Calculated properties

TASK predicts that Ga2AlP2Sb (space group No. 8) (remark: doubtful) has a harmonic mean of the directional hole effective masses of 0.236 m₀. MS-B86bl gives InGa3AlP5 (space group No. 8) a harmonic mean of the directional hole effective masses of 0.400 m₀. optB88-vdW predicts that Au2BrI (space group No. 101) has a harmonic mean of the directional hole effective masses of 0.654 m₀, a polycrystalline shear modulus in the Voigt-Reuss-Hill approximation of 5.78 GPa, a Hill Young's modulus EH of 15.72 GPa, an elastic modulus C11 of 25.14 GPa and an elastic modulus C12 of 16.54 GPa. mBJ gives Pb6SeS5 (space group No. 189) a harmonic mean of the directional hole effective masses of 0.175 m₀. rVV10 gives a sheet of In2TeS (space group R3m) (1 layer) a harmonic mean of the directional hole effective masses of 0.206 m₀. HSE06+D3 gives Sn2PtSe2S4 (space group No. 8) a harmonic mean of the directional hole effective masses of 0.653 m₀ and an excess enthalpy over a mechanical mixture of C2/m Sn2PtS6 and C2/m Sn2PtSe6 of 15.24 meV atom⁻¹. DFT-HSE06 predicts that a sheet of Pb2CdO2I2 (space group No. 12) (1 ML) (remark: doubtful) has a harmonic mean of the directional hole effective masses of 0.734 m₀. HISS predicts that NaAg2AsO4 (space group No. 121) (remark: doubtful) has a harmonic mean of the directional hole effective masses of 2.946 m₀. DFT (LDA) gives GaAlS3 (space group No. 62) a harmonic mean of the directional hole effective masses of 2.905 m₀. DFT (LDA) predicts that SrSn2Te3 (space group No. 71) has a harmonic mean of the directional hole effective masses of 0.148 m₀. DFT-r2SCAN predicts that ThNiPb (space group No. 216) (remark: doubtful) has a harmonic mean of the directional hole effective masses of 0.333 m₀. r2SCAN+D4 gives ZnPSeS2 (space group C2/m) a harmonic mean of the directional hole effective masses of 0.636 m₀. rev-vdW-DF2 gives MgHg2O3 (space group No. 1) (remark: doubtful) a harmonic mean of the directional hole effective masses of 1.648 m₀. r2SCAN+rVV10 predicts that a sheet of MoO2Cl2 (space group No. 9) (1 ML) (remark: doubtful) has a harmonic mean of the directional hole effective masses of 2.018 m₀. DFT-r2SCAN gives Mg4BeZnS4Se2 (space group No. 38) (remark: doubtful) a harmonic mean of the directional hole effective masses of 0.589 m₀. r2SCAN+D3(BJ) gives a sheet of TeSe2 (space group C2) (2 layers) a harmonic mean of the directional hole effective masses of 0.488 m₀.